Calculated properties

Crystal & System & Method & Remark & Result \\
\hline
uncovered (110) surface of TiO2 with the rutile structure & ordered monolayer of the thiol C12H23F3S (R-SH → RS* + H*, R = 12,12,12-trifluorododecyl, H* on a surface anion), 3.49 molecules per nm², 2 per cell & BEEF-vdW on rev-vdW-DF2 geometries & not checked against measurements; sensitive to the slab's thickness & energy of reaction per attached molecule starting from the unfunctionalised substrate and the gas (negative if downhill) -1.01 eV \\
uncovered (110) surface of SnO2 with the rutile structure & ordered monolayer of the carboxylic acid C12H24O3 (R-COOH → RCOO* + H*, R = 11-hydroxyundecyl, H* on a surface anion), 3.11 molecules per nm², 2 per cell & rev-vdW-DF2 & not checked against measurements; sensitive to the slab's thickness & energy of reaction per attached molecule starting from the unfunctionalised substrate and the gas (negative if downhill) -3.22 eV; ΔE_rxn per unit area (vs uncoated surface + gas, negative if exothermic) -10.0 eV/nm² \\